Computed values

PBEsol ΔSCF on r²SCAN+rVV10 geometries gives a surface Ru atom (bonded to 9 Ru, and to O and Ru of the adsorbate; level with the adsorbate-free surface's top heavy atom) beside intact adsorbed Ru(acac)3 on adsorbate-free Ru (0001) facet (at a coverage of 0.63/nm²) (remark: its lab check passed, but had no case like this; partly dissociated, with a bond stretched by over 18%) a binding energy of the Ru 3d5/2 photoemission line (zero at the Fermi level, calibrated using one measured line) of 279.94 eV and a Ru 3d5/2 core-level shift with respect to the substrate line of -0.05 eV.